Task: estimate the r2SCAN+rVV10 result for Y4AlTeSe2 (P2/m).
Answer: nearest-neighbour bond length d(Y–Se) 2.87 Å, nearest-neighbour bond length d(Y–Al) 2.91 Å and nearest-neighbour bond length d(Y–Te) 3.04 Å

Q: What does r2SCAN give for Pa2PuO7 (protactinium plutonium oxide) (R-3m)?
A: The me* (DOS) is 8.7 m0, the effective density of states in the conduction band at 300 K is 6.4e+20 per cm³, the energy distance to the next-lowest conduction band with the same spin orientation is 0.14 eV, the effective mass (holes) is 5.3 m0, the density-of-states mass md* for holes is 6.6 m0 and the valence band effective density of states Nv at 300 K is 4.2e+20 per cm³.

Task: estimate the r2SCAN result for Hf8Ti2FeSb5 (hafnium titanium iron antimonide) (I422).
Answer: size of the spin moment per iron atom with spin-orbit interaction included 2.53 μB and total spin magnetic moment with spin-orbit coupling 2.20 μB per formula unit

Q: What does r2SCAN+U give for Ce3PuO4Cl4 (P4mm)?
A: The effective mass of electrons in the (001) plane is 3.5 m0.

Q: What does r2SCAN give for intermetallic HfNiIrPt (Pmmm)?
A: The maximum ρλ over the transport axes is 22.7 ×10⁻¹⁶ Ω m² and the current spin polarization is -18 %.

Task: estimate the r2SCAN+U result for Mn3O(PO4)3 (P21/m).
Answer: ⟨V_Bader⟩(Mn) 7.5 Å³, ⟨V_Bader⟩(P) 2.8 Å³ and ⟨V_Bader⟩(O) 14.6 Å³

Q: What does r2SCAN give for intermetallic HfCr3Pt12 (P4/mmm)?
A: The total DOS at the Fermi energy calculated with SOC is 1.12 per eV per atom and the E_coh with spin-orbit coupling is 5.41 eV/atom.

Q: What does r2SCAN give for intermetallic Ta2Tc (I4/mmm)?
A: The nearest-neighbour bond length d(Ta–Tc) is 2.74 Å.

Task: estimate the r2SCAN result for intermetallic La8RhGa2 (C2/m).
Answer: elastic stiffness C11 40.9 GPa, elastic stiffness C12 36.7 GPa, elastic stiffness C13 25.5 GPa, elastic stiffness C22 63.6 GPa, elastic stiffness C23 39.6 GPa and elastic stiffness C33 54.9 GPa

Task: estimate the r2SCAN result for La3Fe2Si7 (Cmmm) (remark: With all its spins parallel, the crystal lies 26 meV per spin above this order in r2SCAN, which is far less than in the model. So its spins don't follow the model, and none of these values can be relied on).
Answer: average spin moment per Fe atom including induced moments 1.32 μB

Task: estimate the r2SCAN result for intermetallic MgNi4Zn5 (P4/mmm).
Answer: Im ε_inter at ħω = 3 eV 11 and Im ε_inter at ħω = 5 eV 5.6

Q: What does r2SCAN give for Ru-99 Mossbauer data on intermetallic Ru2Rh2Pt (P-3m1)?
A: The Ru isomer shift δ (vs. Ru metal) is 0.03 mm/s and the Mössbauer quadrupole coupling of ruthenium is -0.02 mm/s.

Task: estimate the r2SCAN+rVV10 result for Tl2InGaI4 (P2/m).
Answer: ⟨V_Bader⟩(Tl) 33.6 Å³, ⟨V_Bader⟩(In) 31.1 Å³, ⟨V_Bader⟩(Ga) 25.8 Å³ and ⟨V_Bader⟩(I) 48.6 Å³

Q: What does r2SCAN give for intermetallic SrMgAu2Al2 (P-3m1)?
A: The CIELAB lightness L* is 79, the redness (a*) is 9, the b* is 4 and the C* is 10.

Task: estimate the r2SCAN+rVV10 result for Sr3AsN (Imma).
Answer: ΔEf -1.1 eV/atom

Q: What does r2SCAN give for intermetallic La2Pd4Ga3Al (P-4m2)?
A: The volume-normalized absorption cross section of a small nanosphere in water (400–700 nm) is 29 μm²/μm³ and the volume-normalized absorption cross section of a small nanosphere in water (700–1350 nm) is 5.2 μm²/μm³.

Q: What does r2SCAN give for intermetallic ScMgPd (P-62m)?
A: The number of 3d electrons per scandium atom in filled states is 1.8, the Sc 3d-band center vs. EF (occupied states) is -1.84 eV, the number of 4d electrons per palladium atom in filled states is 9.5 and the Pd 4d-band center vs. EF (occupied states) is -3.61 eV.

Task: estimate the r2SCAN result for Ca2ZnRhO6 (calcium zinc rhodium oxide) (P21/c).
Answer: me* (DOS) 3.9 m0, effective density of states in the conduction band at 300 K 2e+20 per cm³, energy distance to the next-lowest conduction band with the same spin orientation 0.03 eV, effective mass (holes) 4.4 m0, density-of-states mass md* for holes 5.4 m0 and valence band effective density of states Nv at 300 K 3.1e+20 per cm³

Q: What does r2SCAN+rVV10 give for RbSmGeS4 (P21/m)?
A: The electron effective mass is 0.86 m0.

Task: estimate the r2SCAN result for BaCoN3 (C2/m).
Answer: hole effective mass along the c axis 0.52 m0, mh* normal to the bc plane 4.5 m0 and b-axis hole effective mass 16 m0

Q: What does r2SCAN give for Pd6BP (R-3)?
A: The real part of the dielectric constant at a wavelength of 633 nm is -2.1 and the imaginary part of the dielectric function at 633 nm is 16.

Task: estimate the r2SCAN result for KTl2TmF6 (P21/c).
Answer: electron effective mass at 2° from the normal to the ab plane 0.50 m0, me* at 2° from a 0.66 m0 and electron effective mass along b 0.69 m0

Task: estimate the r2SCAN result for Ba4AlSn3 (Pmm2).
Answer: electronic density of states at the Fermi level N(EF) 0.39 per eV per atom

Task: estimate the r2SCAN+rVV10 result for BiAuS2 (bismuth gold sulfide) (P1).
Answer: me* at 16° from a 0.20 m0, me* at 18° from c 0.61 m0 and effective mass of electrons (23° from the normal to the a–c plane) 1.1 m0

Q: What does r2SCAN+U give for Rb2MnO3 (rubidium manganese oxide) (Cmcm)?
A: The Curie-Weiss temperature θCW is -57 K.

Q: What does r2SCAN+rVV10 give for Rb3Y3HfS8 (R-3m)?
A: The ⟨V_Bader⟩(Rb) is 27.4 Å³, the ⟨V_Bader⟩(Y) is 14.4 Å³, the ⟨V_Bader⟩(Hf) is 12.5 Å³ and the ⟨V_Bader⟩(S) is 32.9 Å³.

Task: estimate the r2SCAN+rVV10 result for CsBaCuBr4 (cesium barium copper bromide) (P21/m).
Answer: mean net atomic charge of Cs from Bader analysis 0.86 e, mean net atomic charge of Ba from Bader analysis 1.55 e, mean net atomic charge of Cu from Bader analysis 0.47 e and mean net atomic charge of Br from Bader analysis -0.72 e

Task: estimate the r2SCAN+U result for NaNiFeF6 (sodium nickel iron fluoride) (P-31c).
Answer: magnitude of the Ni quadrupole coupling constant 1.12 MHz, Ni NQR frequency ν_NQR (highest line) 0.560 MHz, principal component of the electric field gradient at the iron site 1.90 ×10²¹ V/m², η of the EFG at Fe 0.00, principal component of the electric field gradient at the fluorine site -6.64 ×10²¹ V/m² and η of the EFG at F 0.54

Task: estimate the r2SCAN+rVV10 result for RbNaNp2Br8 (P-1).
Answer: mh at 10° to the (001) plane normal 2.6 m0, mh* (19° from b*) 9.8 m0 and mh* (16° from a) 36 m0

Task: estimate the r2SCAN+rVV10 result for TlPb2LaSe4 (thallium lead lanthanum selenide) (P2/m).
Answer: formation energy relative to the convex hull 46 meV atom⁻¹, atomisation energy per atom 4.06 eV/atom, mass density 7.47 g/cc and spin-orbit-corrected formation energy per atom -1.039 eV/atom

Q: What does r2SCAN give for K5LiO2S (P4/mmm)?
A: The r2SCAN gap without SOC is 1.64 eV.

Task: estimate the r2SCAN+rVV10 result for C12H17KO (P21).
Answer: electron effective mass along b 1.8 m0, electron effective mass at 17° from the normal to the ab plane 4.5 m0 and me* at 17° from a 16 m0